DFT results

Within DFT (r2SCAN), rhombohedral LaCsSeTe (space group R3m, no. 160) is found to have a cell length a of 4.616 Å, a c-axis length of 26.01 Å, a ρ of 4.964 g/cm3 and a ⟨d_NN⟩ of 3.272 Å.
monoclinic BiSbTe₃ (space group P2₁/m, no. 11) was studied in DFT (r2SCAN), where its cell length a equals 7.567 Å, its b equals 4.333 Å, its c-axis length equals 11.45 Å, its ρ equals 6.438 g/cm3, its ⟨d_NN⟩ equals 3.023 Å and its angle β between the conventional lattice vectors a and c equals 101.3 degrees.
Cs2H2TeSe (space group P1) was studied in DFT (PBEsol), where its cell length a equals 4.907 Å, its b equals 5.817 Å, its c-axis length equals 7.609 Å, its ρ equals 3.719 g/cm3, its ⟨d_NN⟩ equals 2.168 Å and its average nearest-neighbor distance for tellurium atoms equals 1.678 Å.
rhombohedral GaBP₂ (space group R3m, no. 160) was studied in DFT (r2SCAN), where its cell length a equals 3.528 Å, its c-axis length equals 17.61 Å, its ρ equals 3.740 g/cm3, its ⟨d_NN⟩ equals 2.075 Å, its distance from boron to the closest atom in its first coordination shell equals 1.961 Å and its distance from B to its farthest first-shell neighbor equals 2.127 Å.